- hydroxylated α-cristobalite SiO₂(101) (single silanols, 4.9 OH/nm²), reaction O-AlMeCl* + H → O-AlCl* + CH4 (ligand's removal by a hydrogen atom; following O-H* + AlMe2Cl → O-AlMeCl* + CH4; the grafted Al is bonded to one O and one OH of the surface), cell area 1.63 nm²: r2SCAN+rVV10 (remark: not checked against measurements) pre-reaction adsorption energy (negative = energetically favorable) -0.07 eV, energy of reaction ΔE_r (reactants and products both separated) -0.91 eV, relative energy of the adsorbed product state before desorption (separated reactants = 0) -1.07 eV, desorption energy of the gas-phase product 0.16 eV
- Ge(100)-(2×1):H, one H per surface dimer atom, reaction Ge-H* + SiH3(NiPr2) → Ge-NiPr2* + SiH4 (ligand's swap with surface hydrogen), 1.28 nm² supercell: rev-vdW-DF2//r2SCAN+rVV10 (remark: not checked against measurements) ΔE_ads before reaction (negative if bound) -0.44 eV, E_rxn (separated products vs. separated reactants) 0.46 eV, reaction energy at the most stable site found, from separated reactants to separated products 0.09 eV, energy change from separated reactants to products still adsorbed on the surface 0.22 eV, desorption energy of the gaseous product 0.24 eV
- bare monoclinic HfO₂(1̄11), reaction Ti(OiPr)4 → Ti(OiPr)3* + OiPr* (dissociative adsorption), 1.31 nm² supercell: rev-vdW-DF2//r2SCAN+rVV10 (remark: not checked against measurements) ΔE_ads before reaction (negative if bound) -3.31 eV, reaction energy ΔE, separated reactants → product -3.22 eV, energy of reaction from isolated reactants to product, at the best site identified -3.26 eV
- H-passivated Si(110) with a single H on every outermost Si atom, reaction Si-H* + InMe3 → Si-InMe2* + CH4 (ligand exchange on a hydrogen-ended surface), cell area 1.25 nm²: HSE06-D3(BJ)//r2SCAN+rVV10 (remark: not checked against measurements) pre-reaction adsorption energy (negative = energetically favorable) -0.56 eV, energy of reaction ΔE_r (reactants and products both separated) -1.35 eV, relative energy of the adsorbed product state before desorption (separated reactants = 0) -1.47 eV, desorption energy of the gas-phase product 0.12 eV
- β-Si3N4(0001) with 6.0 NH2 and 6.0 NH per nm², reaction N-Si(SiCl3)(NH2)2* + NH3 → N-Si(NH2)3* + SiHCl3 (co-reactant's ligand exchange; following N-H* + Si2Cl6 → N-Si(SiCl3)Cl2* + HCl and then N-Si(SiCl3)Cl2* + NH3 → N-Si(SiCl3)Cl(NH2)* + HCl and then N-Si(SiCl3)Cl(NH2)* + NH3 → N-Si(SiCl3)(NH2)2* + HCl; the grafted Si is bonded to one NH of the surface; SiCl3 = trichlorosilyl), 1.50 nm² cell: HSE06-D3(BJ)//r2SCAN+rVV10 with a CCSD(T) cluster correction (remark: not checked against measurements) pre-reaction adsorption energy (negative = energetically favorable) -0.38 eV, energy of reaction ΔE_r (reactants and products both separated) -0.38 eV, relative energy of the adsorbed product state before desorption (separated reactants = 0) -0.97 eV, desorption energy of the gas-phase product 0.59 eV